First-principles data

HLE17 gives the (001) surface of HfTiN2 (I41/amd) (8.7 Å film) (remark: doubtful: the run may have ended in a false, metastable or unconverged electronic or spin state) a work function of 3.2 eV. DFT-PBEsol gives a (100)-oriented surface of Pt₂CoRh₆ (C2/m) (5.4 Å thick film) a work function of 4.9 eV. MGGAC gives a substitutional arsenic impurity at the selenium site (site 3 of 3) in a sheet of Pt₃TeS₂Se₃ (1 out of 9) (remark: doubtful) a work function of 5.7 eV. DFT-PBEsol gives the (11-20) surface of InSnSb (P3m1) (6.4 Å film) a work function of 4.0 eV. DFT-HSE06 gives a substitutional arsenic impurity at the selenium site (3-fold site) in a sheet of Bi₂Sb₂Se₃Te₃ (1 out of 6) (remark: doubtful) a work function of 5.5 eV. DFT-r2SCAN predicts that a (110) surface slab of AuPtFe₂ (ca. 8 Å thick, outermost gold exchanged for copper) has a work function of 4.7 eV. BEEF-vdW predicts that the (10-10) surface of Ca2MgAg3 (P-3m1) (8.7 Å film) has a work function of 3.4 eV. WC gives a (100)-oriented surface of AlCuLaSi₂ (I-4m2) (8.1 Å thick film) a work function of 3.6 eV. HISS predicts that the (010) surface of La3FeAu (C2/m) (3.8 Å film) has a work function of 2.3 eV. DFT-HSE06 predicts that a (110) film of ZrTaC (about 9 Å thick (on the ordered crystal's own axes), with Ge for the outermost C) has a work function of 3.9 eV. DFT-r2SCAN gives a (010)-oriented surface of Al₄RuMo (Cmmm) (16.9 Å thick film) a work function of 3.8 eV. DFT (LDA) predicts that the (110) surface of TiRuRhZn (F-43m) (6.4 Å film) has a work function of 4.7 eV.